When a freestanding (10-10) thin film (t = 0.42 nm) of Al$_3$Ni$_2$ [P-3m1] (4 atomic layers, both faces Al-terminated) is calculated with PBEsol on rescaled r2SCAN geometries, the density of states at the Fermi level is 0.294 states/(eV atom). We ran r2SCAN on a freestanding (101) thin film (t = 1.76 nm) of Ta$_2$Si [I4/mcm] (27 atomic layers, both faces Ta-terminated and cut 0.34 Å above the next Si layer) and found that its density of states at the Fermi level is 0.624 states/(eV atom). When a free-standing [100] NW (diameter 1.15 nm) of ZrAl$_3$ [I4/mmm] (D023 structure, 24 atoms per repeat, as Al18Zr6) is calculated with PBEsol + non-self-consistent spin-orbit coupling on rescaled r2SCAN geometries (remark: functionals differ widely on its moments), the density of states at the Fermi level is 0.814 states/(eV atom). When a free-standing [110] NW (diameter 1.54 nm) of Nb [Im-3m] (48 atoms per repeat) is calculated with RPBE on rescaled r2SCAN geometries (remark: functionals differ widely on its moments; its moments gain little, and may vanish with more k-points), the density of states at the Fermi level is 1.48 states/(eV atom).